The (10$\bar{1}$) facet of MnP$_{4}$O$_{11}$ [P2$_{1}$/c, #14] was studied in r²SCAN+U, where its surface energy equals 0.62 J/m2.

Within HSE06, GaSiO$_{3}$ [P1, #1] is found to have a calculated least direct gap of 4.64 eV.

La3BeCrS7 [P63] was studied in r2SCAN, where its largest atomic moment equals 2.66 μB, its magnetisation equals 0.00 T and its lead of parallel spins over the best other order equals -60 meV per magnetic atom.

Within r2SCAN, Ni$_{3}$Rh$_{13}$ [Amm2, #38] is found to have a shear modulus of 137 GPa and a Young's modulus of 350 GPa.